Computed values

When ordered BaZr0.5Ti0.5O3 [P4/mmm] (+0.8% strain applied along the [001] axis) is calculated with GGA-PBEsol, the strain energy E_s is 0.695 meV/atom and the uniaxial stress σ (positive in tension) is 2.140 GPa.
We ran SevenNet-l3i5 (machine-learned potential) on Al3PAsSb [Cm] (+1.5% biaxial strain in the (001) plane) and found that its strain energy E_s is 3.380 meV/atom and its avg. in-plane stress (+ = tension) is 1.447 GPa.
When ScAgSe2 [I4_1/amd] (+1% strain applied along the [110] axis) is calculated with MACE-MPA-0 (machine-learned potential), the strain energy E_s is 0.345 meV/atom and the uniaxial stress σ (positive in tension) is 0.490 GPa.
We ran PET-MAD-S 1.6 (machine-learned potential) on Mo2Pt3Pd [Pmm2] (+2% biaxial strain in the (001) plane) and found that its strain energy E_s is 16.92 meV/atom and its avg. in-plane stress (+ = tension) is 8.716 GPa.
We ran GGA-PBEsol on PbZrBa2O6 [P4/mmm] (+2% strain applied along the [110] axis) and found that its strain energy E_s is 3.549 meV/atom and its uniaxial stress σ (positive in tension) is 3.906 GPa.
When CuMnO2 [C2/m] (+1.8% shear strain between [001] and [010]) is calculated with MACE-MPA-0 (machine-learned potential) (remark: not the ground state), the strain energy E_s is 0.274 meV/atom and the shear stress is 0.392 GPa.
We ran LDA on titanium orthosilicate (TiSiO4) [P-6m2] (+3% strain applied along the [1-100] axis) and found that its strain energy E_s is 4.489 meV/atom and its uniaxial stress σ (positive in tension) is 2.454 GPa.
We ran GGA-PBE on hexagonal lanthanum oxide [P-3m1] (+2% strain applied along the [1-100] axis) and found that its strain energy E_s is 1.335 meV/atom and its uniaxial stress σ (positive in tension) is 1.271 GPa.
When Ni6CoFe7 [P4/mmm] (+1.2% strain applied along the [001] axis) is calculated with MACE-MPA-0 (machine-learned potential), the strain energy E_s is 0.952 meV/atom and the uniaxial stress σ (positive in tension) is 2.265 GPa.
When In5Sb4As [R3m] (-3% uniaxial strain along [0001]) is calculated with PET-OMat-S (machine-learned potential), the strain energy E_s is 6.531 meV/atom and the uniaxial stress σ (positive in tension) is -1.880 GPa.
When K3Na2Cl5 [Immm] (+0.5% uniaxial strain along [010]) is calculated with GGA-PBE, the strain energy E_s is 0.090 meV/atom and the uniaxial stress σ (positive in tension) is 0.193 GPa.
When NiCoFe2 [P4mm] (uniaxially strained by +1.5% along [100], zero transverse strain) is calculated with EAM (force field), the strain energy E_s is 1.879 meV/atom and the uniaxial stress σ (positive in tension) is 3.424 GPa.
When ordered Bi2PTe2.5Se0.5 [P3m1] (-1% biaxial strain parallel to (10-10)) is calculated with optB88-vdW, the strain energy E_s is 1.522 meV/atom and the avg. in-plane stress (+ = tension) is -0.738 GPa.
When Nb2ZrHf2N5 [Immm] (+2.25% biaxial strain parallel to (001)) is calculated with PET-OMAD-S (machine-learned potential), the strain energy E_s is 15.24 meV/atom and the avg. in-plane stress (+ = tension) is 9.516 GPa.
When rock-salt potassium fluoride (+2% strain applied along the [001] axis) is calculated with GGA-PBEsol, the strain energy E_s is 1.101 meV/atom and the uniaxial stress σ (positive in tension) is 1.157 GPa.
We ran r2SCAN+D3(BJ) on GaAlAs2 [P-4m2] (-4.5% biaxial strain in the (001) plane, other dimensions held) and found that its strain energy E_s is 56.56 meV/atom and its avg. in-plane stress (+ = tension) is -9.799 GPa.
We ran PET-OMat-S (machine-learned potential) on ordered Cd0.5Zn0.5O [P3m1] (+2% biaxial strain parallel to (0001), zero out-of-plane strain) and found that its strain energy E_s is 7.556 meV/atom and its avg. in-plane stress (+ = tension) is 3.999 GPa.
When magnesium germanium nitride (MgGeN2) [R3m] (+1% biaxial strain parallel to (0001)) is calculated with PET-OMAD-S (machine-learned potential), the strain energy E_s is 2.491 meV/atom and the avg. in-plane stress (+ = tension) is 3.179 GPa.
When BaSb2O6 [P-31m] (-1.2% biaxial strain in the (0001) plane) is calculated with r²SCAN, the strain energy E_s is 3.847 meV/atom and the avg. in-plane stress (+ = tension) is -3.279 GPa.
When hexagonal boron nitride (-1% biaxial strain parallel to (0001)) is calculated with rev-vdW-DF2, the strain energy E_s is 6.381 meV/atom and the avg. in-plane stress (+ = tension) is -11.38 GPa.
When ordered W0.75Mo0.25Se2 [Pmm2] (+1.5% strain applied along the [010] axis) is calculated with PET-OMat-S+D3(BJ) (machine-learned potential), the strain energy E_s is 0.729 meV/atom and the uniaxial stress σ (positive in tension) is 0.744 GPa.
When Ga2InPAs2 [P3m1] (+3% strain applied along the [11-20] axis) is calculated with LDA, the strain energy E_s is 6.013 meV/atom and the uniaxial stress σ (positive in tension) is 2.748 GPa.
We ran MACE-MPA-0 (machine-learned potential) on VNbO4 [Cmmm] (+3.6% biaxial strain in the (001) plane) and found that its strain energy E_s is 22.87 meV/atom and its avg. in-plane stress (+ = tension) is 8.604 GPa.
We ran Stillinger-Weber (force field) on zinc-blende mercury selenide (-1.2% biaxial strain parallel to (001)) and found that its strain energy E_s is 1.606 meV/atom and its avg. in-plane stress (+ = tension) is -0.767 GPa.
When Ni3CoGeSi3 [Pm] (+2% biaxial strain parallel to (001)) is calculated with MACE-MPA-0 (machine-learned potential), the strain energy E_s is 7.221 meV/atom and the avg. in-plane stress (+ = tension) is 4.501 GPa.
We ran MEAM (force field) on nickel (Ni) (+1.5% biaxial strain parallel to (001), zero out-of-plane strain) and found that its strain energy E_s is 5.997 meV/atom and its avg. in-plane stress (+ = tension) is 5.657 GPa.
We ran PET-MAD-S 1.6 (machine-learned potential) on Mo2W [C2/m] (+1.8% shear deformation between [010] and [001]) and found that its strain energy E_s is 1.681 meV/atom and its shear stress is 1.893 GPa.
When ordered Hf0.25Zr0.25Ti0.5O2 [Pm] (+0.8% biaxial strain parallel to (001)) is calculated with SevenNet-l3i5 (machine-learned potential), the strain energy E_s is 0.703 meV/atom and the avg. in-plane stress (+ = tension) is 0.738 GPa.
When tungsten disulfide (WS2) [P6_3/mmc] (+3% strain applied along the [11-20] axis) is calculated with GGA-PBEsol (remark: doubtful: it includes the strain energy of another functional's geometry), the strain energy E_s is 12.39 meV/atom.
We ran LDA on Ruddlesden-Popper Sr2TiO4 [I4/mmm] (-1% uniaxial strain along [100]) and found that its strain energy E_s is 1.143 meV/atom and its uniaxial stress σ (positive in tension) is -2.706 GPa.
When In3NPAs [Imm2] (+4.5% shear deformation between [010] and [001]) is calculated with PET-MAD-S 1.6+D3(BJ) (machine-learned potential), the strain energy E_s is 6.418 meV/atom and the shear stress is 1.981 GPa.
When wurtzite aluminum arsenide [P6_3mc] (-3% biaxial strain parallel to (10-10), zero out-of-plane strain) is calculated with GGA-PBE, the strain energy E_s is 23.21 meV/atom and the avg. in-plane stress (+ = tension) is -5.559 GPa.